Cd3In2GeO8 [Cm] | DFT-LDA | ⟨d⟩ from the Ge site to its 6 NNs: 1.988 angstrom